{"formula": "otherwise H-passivated Si(001)-2×1 surface", "case": "reaction AsCl3(g) → AsCl2* + Cl* (dissociative adsorption) at the two atoms of one dimer (bare Si and bare Si), 2.36 nm² surface cell", "xc": "r2SCAN+rVV10", "remark": "this method missed its lab check on barriers; no saddle was found", "activation barrier from the start of the path [eV]": 0.00}
{"formula": "free-standing 1T-SnS2 monolayer with an Sn interstitial inside the layer", "xc": "dielectric-dependent range-separated hybrid r2SCAN", "highest stable charge state [e]": 2, "lower limit of the stable charge-state range [e]": -1}
{"formula": "gaseous ZnMePh", "case": "name: methyl(phenyl)zinc", "xc": "ωB97M-V//ωB97X-D3(BJ)", "E(cation, optimized) − E(cation, neutral geometry) [eV]": -0.25}
{"formula": "gaseous Si(nPr)Cl2⁺", "case": "singlet, cation of: dichloro(propyl)silicon", "xc": "ωB97X-D3(BJ)", "center-to-ligand Si-C separation [angstrom]": 1.830, "center-to-ligand Si-Cl separation [angstrom]": 1.963, "C-Si-Cl bond angle (min.) [°]": 121, "maximum C–Si–Cl valence angle [°]": 123, "∠Cl–Si–Cl [°]": 116}
{"formula": "perovskite-type CaGeO3", "case": "Pnma (No. 62), relaxed to zero stress", "xc": "r2SCAN+rVV10", "remark": "not checked against measurements", "VBM O fraction": 0.95, "CBM Ge fraction": 0.50, "CBM O fraction": 0.48}
{"formula": "aqueous conversion of [Zn(NH3)3(H2O)3]²⁺ (distorted octahedral, singlet) to [Zn(NH3)3(H2O)2]²⁺ (trigonal bipyramidal, singlet)", "case": "balanced with H2O(l)", "xc": "r2SCAN-D4/SMD//B3LYP-D4 with no outer waters", "remark": "not checked against measurements", "standard Gibbs free energy change at 25 °C [kJ/mol]": -12.2}
{"formula": "isolated Cu adatom on strained Ru(0001) (in-plane ε_xx = ε_yy = −1.5%)", "xc": "DFT (PBEsol)", "remark": "not checked against measurements", "hopping barrier along the easiest diffusion direction [eV]": 0.116}
{"formula": "O vacancy with added 2 H near the interface of amorphous Al2O3 on β-Ga2O3(-201)", "case": "1.1 Å into the β-Ga2O3 from interface 1", "xc": "DFT (r2SCAN)", "remark": "one site in one model; the passivant doesn't stay bonded at the defect; includes a wider rearrangement of the stack; not checked against measurements", "passivation reaction energy (negative if exothermic) exchanging atoms with H2 molecules (Fermi level at mid-gap of β-Ga2O3) [eV]": -1.36}
{"formula": "pair of neutral He and Ba atoms in vacuum", "case": "ΔE = E_pair − ΣE_atom, lowest electronic state identified", "xc": "scalar-relativistic PBE0", "remark": "not checked against measurements", "E_int at R = 2.4 Å [eV]": 0.459, "E_int at R = 2.6 Å [eV]": 0.329, "E_int at R = 2.8 Å [eV]": 0.248, "E_int at R = 3 Å [eV]": 0.187, "E_int at R = 3.25 Å [eV]": 0.129, "E_int at R = 3.5 Å [eV]": 0.085}
{"formula": "organosilicate glass (SiCOH) with two methyl groups to three Si (modelled as Si27C18O45H54)", "case": "reaction Si-O + HBr → Si-Br + H-O of one molecule with one Si-O bond, at one 1.65 Å bond picked for a low transition state, with the attacked Si bonded to 3 O and 1 C, and the leaving O to 2 Si at an angle of 127° to the bond", "xc": "r2SCAN+rVV10", "remark": "this method missed its lab check on reaction energies; the glass is a bond-switching model", "ΔE_r with respect to the isolated gas molecule and the empty glass host (exothermic if < 0) [eV]": 0.08}
{"formula": "a shorted capacitor of polar (Pca21) Hf0.5Zr0.5O2 (001) between Cu(110) electrodes", "case": "8 cation planes thick, ordered alloy, fcc Cu strained to fit the film, abrupt single-domain model, polarization counted from cubic fluorite, planes counted from the interface that the polarization points away from", "xc": "r2SCAN+rVV10", "remark": "not checked against measurements", "out-of-plane polar off-centering of cations relative to anions in cation plane 2 [angstrom]": 0.30, "out-of-plane polar off-centering of cations relative to anions in cation plane 3 [angstrom]": 0.31, "out-of-plane polar off-centering of cations relative to anions in cation plane 4 [angstrom]": 0.31, "out-of-plane polar off-centering of cations relative to anions in cation plane 5 [angstrom]": 0.32, "out-of-plane polar off-centering of cations relative to anions in cation plane 6 [angstrom]": 0.32, "out-of-plane polar off-centering of cations relative to anions in cation plane 7 [angstrom]": 0.34}
{"formula": "a free-standing (112) film of 8 cation layers cut from tetragonal (P42/nmc) HfO2", "case": "indexed on a 3.6 × 3.6 × 5.2 Å cell, with 1 HCl taken up on each face per 36 Å² cell", "xc": "r2SCAN+rVV10", "remark": "not checked against measurements", "bulk energy of the parent phase with respect to monoclinic P21/c bulk [meV per cation]": 127.8}